amorphous In-Ga-O with In:Ga = 2:1, O atom (bonded to 2 In and 1 Ga; 2.91 Å from the defect) at an O vacancy holding two H (charge 0; as two H on metals; the missing O was bonded to 2 In and 2 Ga; nearest metals Ga at 2.0 Å, Ga at 2.0 Å, In at 2.6 Å, In at 2.6 Å and Ga at 3.5 Å); r2SCAN (remark: such values missed their lab check; a learned potential made the glass); ¹⁷O quadrupolar coupling constant C_Q: 5.36 MHz; EFG asymmetry parameter η: 0.20
amorphous phase of In-Ga-Zn-O with 1:2:1 cation stoichiometry, O atom (bonded to 2 In and 1 Ga at 2.04 to 2.16 Å), non-defective cell, melt-quench realization 8; r2SCAN (remark: such values missed their lab check; a learned potential made the glass); ¹⁷O quadrupolar coupling constant C_Q: 6.15 MHz; EFG asymmetry parameter η: 0.34
amorphous Ga-Zn oxide (Ga:Zn = 1:5), O atom (bonded to 1 Ga and 2 Zn at 1.84 to 1.95 Å), defect-free, quenched sample 4; HSE06 on r²SCAN geometries (remark: such values missed their lab check; a learned potential made the glass); ¹⁷O quadrupolar coupling constant C_Q: 5.45 MHz
amorphous phase of In-Ga-Zn-O with 1:1:2 cation stoichiometry, O atom (bonded to 1 In, 1 Ga and 2 Zn at 1.82 to 2.12 Å), non-defective cell, melt-quench realization 8; r2SCAN (remark: such values missed their lab check; a learned potential made the glass); ¹⁷O quadrupolar coupling constant C_Q: -1.62 MHz; EFG asymmetry parameter η: 0.69
amorphous phase of In-Ga-Zn-O with 5:1:6 cation stoichiometry, O atom (bonded to 2 In and 2 Zn; 2.58 Å from the defect) at interstitial H (charge -1; as H on metal; nearest metals Zn at 1.6 Å, Zn at 1.9 Å, In at 2.0 Å, Zn at 2.2 Å and In at 3.4 Å); LAK on r²SCAN geometries (remark: such values missed their lab check; a learned potential made the glass; usually not the lowest form at this charge); ¹⁷O quadrupolar coupling constant C_Q: 2.09 MHz
amorphous In-Ga oxide (In:Ga = 1:1), O atom (bonded to 3 In and 1 Ga; 3.07 Å from the defect) at an O vacancy holding one H (charge -1; as H on metal; the missing O was bonded to 2 In and 2 Ga; nearest metals Ga at 1.9 Å, In at 2.1 Å, In at 2.2 Å, Ga at 2.3 Å and Ga at 3.6 Å); r2SCAN (remark: such values missed their lab check; a learned potential made the glass; metals trap two of the electrons, and in HSE06 such forms are almost never as stable as charge +1; the sign means little, as η is near 1); ¹⁷O quadrupolar coupling constant C_Q: 1.97 MHz; EFG asymmetry parameter η: 0.99
amorphous In-Zn-O with In:Zn = 1:2, O atom (of a hydroxyl; neighbours Zn at 2.05 Å (which has 4 O), Zn at 2.10 Å (5 O), In at 2.30 Å (6 O); H at 0.969 Å; 0.97 Å from the defect) at interstitial H (charge +1; as a hydroxyl; nearest metals Zn at 2.4 Å, Zn at 2.5 Å, Zn at 2.6 Å, Zn at 2.7 Å and In at 2.7 Å); HSE06 on r²SCAN geometries (remark: such values missed their lab check; a learned potential made the glass); ¹⁷O quadrupolar coupling constant C_Q: -6.31 MHz; EFG asymmetry parameter η: 0.46
amorphous In-Zn-O with In:Zn = 5:1, O atom (bonded to 3 In and 1 Zn; 2.70 Å from the defect) at an O vacancy holding two H (charge +2; as one H on metal and a hydroxyl; the missing O was bonded to 3 In; nearest metals In at 2.0 Å, In at 2.3 Å, In at 2.7 Å, Zn at 2.8 Å and In at 3.5 Å); LAK on r²SCAN geometries (remark: such values missed their lab check; a learned potential made the glass); ¹⁷O quadrupolar coupling constant C_Q: -1.05 MHz
amorphous In-Ga-O with In:Ga = 1:2, O atom (bonded to 3 Ga; 2.95 Å from the defect) at interstitial H (charge -1; as a hydroxyl; nearest metals Ga at 2.4 Å, Ga at 2.6 Å, In at 2.7 Å, Ga at 2.9 Å and In at 2.9 Å); r2SCAN (remark: such values missed their lab check; a learned potential made the glass; metals trap two of the electrons, and in HSE06 such forms are almost never as stable as charge +1; includes a lasting rearrangement of the glass); ¹⁷O quadrupolar coupling constant C_Q: 5.19 MHz; EFG asymmetry parameter η: 0.70
amorphous Ga-Zn-O with Ga:Zn = 1:1, O atom (bonded to 1 Ga and 3 Zn; 3.36 Å from the defect) at an O vacancy (charge +2; the missing O was bonded to 1 Ga and 2 Zn; nearest metals Zn at 1.9 Å, Ga at 2.4 Å, Zn at 2.4 Å, Ga at 2.7 Å and Zn at 2.8 Å); LAK on r²SCAN geometries (remark: such values missed their lab check; a learned potential made the glass); ¹⁷O quadrupolar coupling constant C_Q: -1.24 MHz
amorphous In-Ga-O with In:Ga = 1:5, O atom (bonded to 3 Ga; 2.70 Å from the defect) at an O vacancy holding two H (charge 0; as two H on metals; the missing O was bonded to 3 Ga; nearest metals Ga at 1.9 Å, Ga at 2.0 Å, Ga at 2.1 Å, Ga at 3.7 Å and Ga at 3.9 Å); LAK on r²SCAN geometries (remark: such values missed their lab check; a learned potential made the glass); ¹⁷O quadrupolar coupling constant C_Q: 5.69 MHz
amorphous phase of In-Ga-Zn-O with 1:3:2 cation stoichiometry, O atom (bonded to 1 Ga and 2 Zn; to 1 Ga and 3 Zn without the defect; 2.16 Å from the defect) at interstitial H (charge -1; as a hydroxyl; nearest metals Zn at 2.4 Å, Zn at 2.4 Å, Zn at 2.4 Å, Ga at 2.6 Å and In at 2.7 Å); LAK on r²SCAN geometries (remark: such values missed their lab check; a learned potential made the glass; metals trap two of the electrons, and in HSE06 such forms are almost never as stable as charge +1; includes a lasting rearrangement of the glass); ¹⁷O quadrupolar coupling constant C_Q: 4.02 MHz
amorphous Ga-Zn-O with Ga:Zn = 5:1, O atom (bonded to 2 Ga; to 3 Ga without the defect; 2.40 Å from the defect) at an O vacancy holding one H (charge -1; as H on metal; the missing O was bonded to 3 Ga; nearest metals Ga at 1.8 Å, Ga at 1.8 Å, Ga at 2.5 Å, Ga at 3.4 Å and Ga at 3.7 Å); HSE06 on r²SCAN geometries (remark: such values missed their lab check; a learned potential made the glass; metals trap two of the electrons); ¹⁷O quadrupolar coupling constant C_Q: -5.70 MHz
amorphous Ga-Zn oxide (Ga:Zn = 1:2), O atom (bonded to 4 Zn; 3.28 Å from the defect) at an O vacancy holding one H (charge +1; as H on metal; the missing O was bonded to 1 Ga and 2 Zn; nearest metals Ga at 1.8 Å, Zn at 1.9 Å, Zn at 2.4 Å, Zn at 3.3 Å and Zn at 3.4 Å); HSE06 on r²SCAN geometries (remark: such values missed their lab check; a learned potential made the glass); ¹⁷O quadrupolar coupling constant C_Q: 2.63 MHz
amorphous phase of In-Ga-Zn-O with 4:1:1 cation stoichiometry, O atom (bonded to 4 In; to 5 In without the defect; 2.81 Å from the defect) at an O vacancy (charge +2; the missing O was bonded to 3 In and 2 Zn; nearest metals In at 2.3 Å, Zn at 2.5 Å, In at 2.5 Å, Zn at 2.5 Å and In at 2.6 Å); r2SCAN (remark: such values missed their lab check; a learned potential made the glass; includes a lasting rearrangement of the glass); ¹⁷O quadrupolar coupling constant C_Q: 1.76 MHz; EFG asymmetry parameter η: 0.24
amorphous Ga-Zn-O with Ga:Zn = 2:1, O atom (bonded to 3 Ga and 1 Zn; 3.43 Å from the defect) at an O vacancy holding two H (charge +2; as one H on metal and a hydroxyl; the missing O was bonded to 2 Ga and 1 Zn; nearest metals Ga at 1.8 Å, Ga at 1.9 Å, Zn at 3.2 Å, Ga at 3.4 Å and Ga at 3.5 Å); r2SCAN (remark: such values missed their lab check; a learned potential made the glass); ¹⁷O quadrupolar coupling constant C_Q: 2.88 MHz; EFG asymmetry parameter η: 0.84
amorphous In-Zn-O with In:Zn = 2:1, O atom (bonded to 4 In; 3.10 Å from the defect) at interstitial H (charge +1; as a hydroxyl; nearest metals Zn at 2.3 Å, In at 2.6 Å, In at 2.7 Å, In at 2.8 Å and In at 3.0 Å); HSE06 on r²SCAN geometries (remark: such values missed their lab check; a learned potential made the glass); ¹⁷O quadrupolar coupling constant C_Q: -2.34 MHz
amorphous phase of In-Ga-Zn-O with 1:4:1 cation stoichiometry, O atom (bonded to 1 In and 2 Ga; 3.55 Å from the defect) at interstitial H (charge -1; as H on metal; nearest metals Ga at 1.6 Å, Ga at 1.6 Å, Ga at 2.5 Å, Ga at 3.1 Å and Ga at 3.3 Å); LAK on r²SCAN geometries (remark: such values missed their lab check; a learned potential made the glass; usually not the lowest form at this charge; includes a lasting rearrangement of the glass); ¹⁷O quadrupolar coupling constant C_Q: 5.13 MHz
amorphous In-Ga oxide (In:Ga = 3:1), O atom (bonded to 4 In; 3.09 Å from the defect) at an O vacancy (charge 0; the missing O was bonded to 3 In and 1 Ga; nearest metals In at 1.8 Å, In at 2.0 Å, Ga at 2.1 Å, In at 2.7 Å and Ga at 3.7 Å); r2SCAN (remark: such values missed their lab check; a learned potential made the glass; it may ionize in a larger cell); ¹⁷O quadrupolar coupling constant C_Q: -2.72 MHz; EFG asymmetry parameter η: 0.22
amorphous In-Zn-O with In:Zn = 1:1, O atom (bonded to 1 In and 3 Zn; 2.55 Å from the defect) at interstitial H (charge -1; as a hydroxyl; nearest metals In at 2.2 Å, Zn at 2.3 Å, Zn at 2.3 Å, Zn at 2.5 Å and Zn at 2.8 Å); HSE06 on r²SCAN geometries (remark: such values missed their lab check; a learned potential made the glass; it may ionize in a larger cell; metals trap two of the electrons, and in HSE06 such forms are almost never as stable as charge +1); ¹⁷O quadrupolar coupling constant C_Q: 2.17 MHz
amorphous In-Ga-Zn oxide (In:Ga:Zn = 3:1:1), O atom (bonded to 1 In and 2 Zn; 3.55 Å from the defect) at interstitial H (charge -1; as a hydroxyl; nearest metals Zn at 2.4 Å, Zn at 2.7 Å, In at 2.7 Å, In at 2.9 Å and In at 2.9 Å); r2SCAN (remark: such values missed their lab check; a learned potential made the glass; metals trap two of the electrons, and in HSE06 such forms are almost never as stable as charge +1; includes a lasting rearrangement of the glass); ¹⁷O quadrupolar coupling constant C_Q: 4.48 MHz; EFG asymmetry parameter η: 0.76
amorphous phase of In-Ga-Zn-O with 2:1:3 cation stoichiometry, O atom (bonded to 1 In, 1 Ga and 1 Zn; to 2 In, 1 Ga and 1 Zn without the defect; 2.39 Å from the defect) at an O vacancy holding two H (charge 0; as two H on metals; the missing O was bonded to 4 In; nearest metals In at 2.2 Å, In at 2.3 Å, In at 2.4 Å, In at 2.8 Å and Zn at 3.0 Å); r2SCAN (remark: such values missed their lab check; a learned potential made the glass); ¹⁷O quadrupolar coupling constant C_Q: 5.13 MHz; EFG asymmetry parameter η: 0.31
amorphous In-Ga-Zn oxide (In:Ga:Zn = 2:1:1), O atom (bonded to 2 In and 1 Ga; 3.54 Å from the defect) at an O vacancy (charge 0; the missing O was bonded to 2 In, 1 Ga and 1 Zn; nearest metals Ga at 2.2 Å, Zn at 2.2 Å, In at 2.3 Å, In at 2.6 Å and In at 3.0 Å); LAK on r²SCAN geometries (remark: such values missed their lab check; a learned potential made the glass; includes a lasting rearrangement of the glass); ¹⁷O quadrupolar coupling constant C_Q: 3.04 MHz
amorphous phase of In-Ga-Zn-O with 2:3:1 cation stoichiometry, O atom (neighbours Ga at 1.87 Å (which has 4 O), Zn at 1.89 Å (4 O), In at 2.15 Å (6 O), In at 2.20 Å (6 O); 3.97 Å from the defect) at an O vacancy (charge 0; the missing O was bonded to 1 In and 2 Ga; nearest metals In at 1.3 Å, Ga at 1.8 Å, Ga at 2.4 Å, In at 3.3 Å and Zn at 3.5 Å); HSE06 on r²SCAN geometries (remark: such values missed their lab check; a learned potential made the glass; the sign means little, as η is near 1); ¹⁷O quadrupolar coupling constant C_Q: 1.11 MHz; EFG asymmetry parameter η: 0.92
amorphous phase of In-Ga-Zn-O with 3:2:1 cation stoichiometry, O atom (bonded to 1 In, 1 Ga and 1 Zn; 3.19 Å from the defect) at an O vacancy holding one H (charge -1; as H on metal; the missing O was bonded to 2 In and 2 Ga; nearest metals Ga at 1.6 Å, Ga at 1.7 Å, In at 2.5 Å, In at 2.9 Å and In at 3.5 Å); r2SCAN (remark: such values missed their lab check; a learned potential made the glass; metals trap two of the electrons, and in HSE06 such forms are almost never as stable as charge +1; includes a lasting rearrangement of the glass); ¹⁷O quadrupolar coupling constant C_Q: 4.75 MHz; EFG asymmetry parameter η: 0.27
amorphous phase of In-Ga-Zn-O with 1:3:6 cation stoichiometry, O atom (bonded to 2 Ga and 1 Zn; 3.76 Å from the defect) at interstitial H (charge -1; as a hydroxyl; nearest metals Ga at 2.5 Å, Zn at 2.7 Å, Ga at 2.8 Å, Zn at 2.9 Å and In at 2.9 Å); r2SCAN (remark: such values missed their lab check; a learned potential made the glass; metals trap two of the electrons, and in HSE06 such forms are almost never as stable as charge +1; includes a lasting rearrangement of the glass; the sign means little, as η is near 1); ¹⁷O quadrupolar coupling constant C_Q: 5.11 MHz; EFG asymmetry parameter η: 0.90
amorphous Ga2O3, O atom (bonded to 3 Ga; 3.16 Å from the defect) at an O vacancy (charge +2; the missing O was bonded to 3 Ga; nearest metals Ga at 1.6 Å, Ga at 2.0 Å, Ga at 2.1 Å, Ga at 3.6 Å and Ga at 3.6 Å); r2SCAN (remark: such values missed their lab check; a learned potential made the glass; includes a lasting rearrangement of the glass; the sign means little, as η is near 1); ¹⁷O quadrupolar coupling constant C_Q: 4.95 MHz; EFG asymmetry parameter η: 0.94
amorphous phase of In-Ga-Zn-O with 10:1:1 cation stoichiometry, O atom (bonded to 4 In; 3.42 Å from the defect) at an O vacancy with one H 2.6 Å away (charge -1; as H on metal; the missing O was bonded to 3 In; the metals nearest to the vacant site are In at 1.9 Å, In at 2.2 Å, In at 2.3 Å, In at 2.9 Å and Zn at 3.2 Å); r2SCAN (remark: such values missed their lab check; a learned potential made the glass; it may ionize in a larger cell; metals trap two of the electrons, and in HSE06 such forms are almost never as stable as charge +1); ¹⁷O quadrupolar coupling constant C_Q: 2.70 MHz; EFG asymmetry parameter η: 0.84
amorphous In-Zn-O with In:Zn = 1:3, O atom (bonded to 4 In at 2.11 to 2.24 Å), non-defective cell, melt-quench realization 6; r2SCAN (remark: such values missed their lab check; a learned potential made the glass); ¹⁷O quadrupolar coupling constant C_Q: 2.22 MHz; EFG asymmetry parameter η: 0.40
amorphous In2O3, O atom (bonded to 4 In at 2.20 to 2.31 Å), non-defective cell, melt-quench realization 6; HSE06 on r²SCAN geometries (remark: such values missed their lab check; a learned potential made the glass); ¹⁷O quadrupolar coupling constant C_Q: 1.99 MHz